DFT results

HSE06 on r2SCAN+rVV10 geometries run on zinc blende AlN with Mg on 8.33% of the cation sites and Ti on 8.33% of the cation sites, stress-free, one quasi-random Al40Mg4Ti4N48 cell (remark: not checked against measurements) finished: energy relative to the wurtzite phase = 46.9 meV per formula unit
LDA run on rock salt Al0.75Sc0.25N with Y on 2.08% of the cation sites, stress-free, one quasi-random Al35Sc12YN48 cell (remark: the same calculation in r2SCAN+rVV10 missed its lab check) finished: energy relative to the wurtzite phase = 67.3 meV per formula unit
PBEsol run on B3-type AlN with cation-site occupancies of 4.17% Be and 4.17% Hf, stress-free, one quasi-random Al44Be2Hf2N48 cell (remark: not checked against measurements) finished: energy relative to the wurtzite phase = 57.6 meV per formula unit
HSE06 on r2SCAN+rVV10 geometries run on rock-salt AlN with 6.25% Hf substitution and 2.08% compensating cation vacancies (both per cation site), stress-free, one quasi-random Al44Hf3N48 cell (remark: the same calculation in r2SCAN+rVV10 missed its lab check) finished: energy relative to the wurtzite phase = 233.6 meV per formula unit
HSE06 on r2SCAN+rVV10 geometries run on zinc blende GaN with Li on 8.33% of the cation sites and Nb on 8.33% of the cation sites, stress-free, one quasi-random Ga40Li4Nb4N48 cell (remark: not checked against measurements) finished: energy relative to the wurtzite phase = -15.7 meV per formula unit
PBEsol run on B3-type GaN with cation-site occupancies of 33.3% Zn and 16.7% Ta, stress-free, one quasi-random Ga24Zn16Ta8N48 cell (remark: not checked against measurements) finished: energy relative to the wurtzite phase = 30.2 meV per formula unit
HSE06 on r2SCAN+rVV10 geometries run on B3-type AlN with cation-site occupancies of 8.33% Ca and 8.33% Hf, stress-free, one quasi-random Al40Ca4Hf4N48 cell (remark: not checked against measurements) finished: energy relative to the wurtzite phase = 65.9 meV per formula unit
LDA run on magnesium and silicon co-doped AlN, hexagonal BN-like polymorph with planarity enforced, 4.17% and 4.17% of cation sites respectively, stress-free, one quasi-random Al44Mg2Si2N48 cell (remark: not checked against measurements) finished: energy relative to the wurtzite phase = 186.2 meV per formula unit
LDA run on zinc blende AlN doped with 33.3% Sc on the cation sites, stress-free, one quasi-random Al32Sc16N48 cell (remark: not checked against measurements) finished: energy relative to the wurtzite phase = 52.7 meV per formula unit
r2SCAN+rVV10 run on zinc blende AlN with Cr on 41.7% of the cation sites, stress-free, one quasi-random Al28Cr20N48 cell (remark: not checked against measurements; an electronic state is unsure; a structure has almost no gap, so the k-mesh may be too coarse) finished: energy relative to the wurtzite phase = -8.3 meV per formula unit
r2SCAN run on layered hexagonal (held flat) Al0.67Sc0.33N with B on 16.7% of the cation sites, stress-free, one quasi-random Al24Sc16B8N48 cell (remark: not checked against measurements) finished: energy relative to the wurtzite phase = 190.4 meV per formula unit
LDA run on rock salt Zn0.67Mg0.33O with Ge on 2.08% of the cation sites and compensating vacancies on 2.08% of the cation sites, stress-free, one quasi-random Zn30Mg16GeO48 cell (remark: the same calculation in r2SCAN+rVV10 missed its lab check) finished: energy relative to the wurtzite phase = 10.3 meV per formula unit
HSE06 on r2SCAN+rVV10 geometries run on NaCl-type GaN with 16.7% Ca and 16.7% Hf substitution on the cation sublattice, stress-free, one quasi-random Ga32Ca8Hf8N48 cell (remark: the same calculation in r2SCAN+rVV10 missed its lab check) finished: energy relative to the wurtzite phase = 395.6 meV per formula unit
PBEsol run on calcium and titanium co-doped AlN, hexagonal BN-like polymorph with planarity enforced, 25% and 25% of cation sites respectively, stress-free, one quasi-random Al24Ca12Ti12N48 cell (remark: not checked against measurements) finished: energy relative to the wurtzite phase = 98.0 meV per formula unit
r2SCAN+rVV10 run on layered hexagonal Al0.75Sc0.25N with Si donors on 18.8% of the cation sublattice and compensating metal-site vacancies on 6.25% of it, flat layers imposed, stress-free, one quasi-random Al24Sc12Si9N48 cell (remark: not checked against measurements) finished: energy relative to the wurtzite phase = 128.6 meV per formula unit
r2SCAN+rVV10 run on cubic (B1) AlN with 12.5% Zn on the cation sublattice and 4.17% compensating vacancies on the N sublattice, stress-free, one quasi-random Al42Zn6N46 cell (remark: this method missed its lab check) finished: energy relative to the wurtzite phase = 329.0 meV per formula unit